First-principles data

Q: What does HSE06 give for Ge migration by the interstitial mechanism in CaF2 in Fm-3m (path: the lowest for long-range travel, charge 0) (remark: not checked against measurements)?
A: The minimum eigenvalue of ΔP_ij = P_ij(saddle) − ⟨P_ij(ground state)⟩, averaged over orientations, P being the elastic dipole tensor (positive for expansion) is -5.5 eV, the intermediate principal value of the saddle-point elastic dipole tensor relative to the orientation-averaged ground state (positive = expansive) is -3.2 eV and the maximum eigenvalue of the elastic dipole difference P_saddle − ⟨P_gs⟩, with ⟨ ⟩ the average over orientations (positive = expansive) is 8.7 eV.

Q: What does HSE06 give for In migration by the interstitial mechanism in zinc-blende ZnS in F-43m (path: the lowest for long-range travel, charge +1) (remark: a rival form or path lies close; not checked against measurements)?
A: The minimum eigenvalue of ΔP_ij = P_ij(saddle) − ⟨P_ij(ground state)⟩, averaged over orientations, P being the elastic dipole tensor (positive for expansion) is -3.4 eV, the intermediate principal value of the saddle-point elastic dipole tensor relative to the orientation-averaged ground state (positive = expansive) is -3.0 eV and the maximum eigenvalue of the elastic dipole difference P_saddle − ⟨P_gs⟩, with ⟨ ⟩ the average over orientations (positive = expansive) is 13.7 eV.

Task: estimate the r²SCAN result for N migration by the interstitial mechanism in ZrSiO4 in I41/amd (path: the lowest for long-range travel, charge +3) (remark: not checked against measurements).
Answer: minimum eigenvalue of ΔP_ij = P_ij(saddle) − ⟨P_ij(ground state)⟩, averaged over orientations, P being the elastic dipole tensor (positive for expansion) -2.3 eV, intermediate principal value of the saddle-point elastic dipole tensor relative to the orientation-averaged ground state (positive = expansive) 5.2 eV and maximum eigenvalue of the elastic dipole difference P_saddle − ⟨P_gs⟩, with ⟨ ⟩ the average over orientations (positive = expansive) 7.8 eV

Q: What does r²SCAN give for Pt hopping between interstitial positions in alpha-Al2O3 (path: the lowest for long-range travel, charge 0) (remark: depends on the cell's size; a rival form or path lies close; not checked against measurements)?
A: The minimum eigenvalue of ΔP_ij = P_ij(saddle) − ⟨P_ij(ground state)⟩, averaged over orientations, P being the elastic dipole tensor (positive for expansion) is -5.5 eV, the intermediate principal value of the saddle-point elastic dipole tensor relative to the orientation-averaged ground state (positive = expansive) is -2.7 eV and the maximum eigenvalue of the elastic dipole difference P_saddle − ⟨P_gs⟩, with ⟨ ⟩ the average over orientations (positive = expansive) is 5.1 eV.